At the HSE06 + one-dimensional multiphonon theory level, a P substitutional on O in ZnO (net spin 1 μB at charge 0 and 0 μB at charge -1) (remark: from an extrapolated curve; other routes probably dominate; such values missed their lab check badly, and real capture can be far faster) shows a direct multiphonon capture cross-section at 300 K (hole capture at charge -1) of 1.2e-19 cm², a direct multiphonon capture cross-section at 150 K (hole capture at charge -1) of 1.6e-20 cm², a direct multiphonon capture cross-section at 450 K (hole capture at charge -1) of 9.4e-19 cm², a direct multiphonon capture coefficient at 300 K (hole capture at charge -1) of 1.1e-12 cm³/s and an activation energy of the capture cross-section near 300 K (hole capture at charge -1) of 0.12 eV.
At the r2SCAN + one-dimensional multiphonon theory with HSE06 coupling level, a K substitutional on Ga in beta-Ga₂O₃ (on the Ga site with 6 O neighbours at a mean 2.00 Å, net spin 1 μB at charge +1 and 0 μB at charge 0) (remark: the same atoms are lower as another defect; other routes probably dominate; such values missed their lab check badly, and real capture can be far faster) shows a direct multiphonon capture cross-section at 300 K (electron capture at charge +1) of 8e-21 cm².
At the r2SCAN + one-dimensional multiphonon theory with HSE06 coupling level, a N substitutional on O in hexagonal La₂O₃ in No. 164 (net spin 1 μB at charge +2 and 0 μB at charge +1) (remark: one charge is never the lowest (negative U); the host also self-traps holes; from an extrapolated curve; such values missed their lab check badly, and real capture can be far faster) shows a direct multiphonon capture cross-section at 300 K (hole capture at charge +1) of 3.1e-17 cm².
According to HISS + one-dimensional multiphonon theory with HSE06 coupling, a N substitutional on O adjacent to a F interstitial in α-quartz SiO₂ in No. 154 (net spin 1 μB at charge -1 and 0 μB at charge -2) (remark: it has rearranged away from the named sites; the pair isn't bound at some charges; one vibration describes it poorly; the repulsion is overstated; depends on where the coupling is taken; such values missed their lab check badly, and real capture can be far faster) has a direct multiphonon capture cross-section at 300 K (electron capture at charge -1) of 4.9e-21 cm².